Simulation summary

## rhombohedral Bi<sub>2</sub>HgRb<sub>2</sub>Cs<sub>2</sub>(11-20) slab (space group R-3m, No. 166), t<sub>film</sub> = 6.4 Å
DFT (r2SCAN) results
calculated smallest direct gap: 0.710 eV

## Ag3Cu (space group P4/nmm), neutral Ag vacancy (site 2 of 3), 32-atom cell
DFT (r2SCAN) results
average nearest-neighbor outward relaxation at the defect site: -0.028 Å
maximum host-atom displacement: 0.047 Å

## orthorhombic MgBaS<sub>2</sub> (space group Pnma, No. 62)
rev-vdW-DF2 results
remark: doubtful: it includes the strain energy of another functional's geometry
formation enthalpy: -1.9 eV per atom

## α-Ga<sub>2</sub>O<sub>3</sub> (space group R-3c, No. 167), Ti incorporated on the Ga sublattice, 1 in every 16 substituted
r2SCAN+rVV10 results
remark: doubtful: the run may have ended in a false, metastable or unconverged electronic or spin state
total spin moment per cell: 0.926 μB
maximum site-projected spin moment: 0.695 μB

## orthorhombic Pd<sub>2</sub>CaSb (space group Pnma, No. 62), Ta incorporated on the Ca sublattice, 1 in every 8 substituted
DFT-LDA results
density of states within about 0.4 eV of the Fermi energy: 0.364 states/eV per atom

## rhombohedral Al<sub>3</sub>InAs<sub>2</sub>Sb<sub>2</sub>(11-20) slab (space group R3m, No. 160), t<sub>film</sub> = 6.4 Å
DFT (r2SCAN) results
ionisation energy: 5.3 eV

## tetragonal Pb<sub>3</sub>Mn<sub>4</sub>Sc<sub>4</sub>Si (space group I4mm, No. 107)
MACE-MPA-0 (machine-learned potential) results
incompressibility: 67 GPa

## tetragonal Rh<sub>5</sub>FeTi<sub>2</sub>B<sub>2</sub> (space group P4/mbm, No. 127), Pd incorporated on the Rh sublattice (14-fold site), 1 in every 20 substituted
DFT (r2SCAN) results
remark: doubtful
DOS spin polarization near E<sub>F</sub>: -22.51 %
total spin moment per cell: 17.57 μB